First-principles data

When B bound to the N vacancy in orthorhombic MoN (space group Pnma, no. 62) (boron with 6 Mo in its first coordination shell) is calculated with RPBE on rescaled r²SCAN geometries (remark: not checked against measurements), the binding energy of interstitial boron to the vacancy excluding ZPE (positive for attraction) is 4.01 eV and the Eb(B–vacancy) for interstitial B (positive = bound, incl. r²SCAN ZPE) is 4.01 eV.